Simulation summary

formula & symmetry & system & functional & relative total energy ΔE of the ZrBeSi-type polymorph [meV per atom] \\
\hline
ZrAuTl & F$\bar{4}$3m, #216 & type: ZrBeSi & SCAN & 125 \\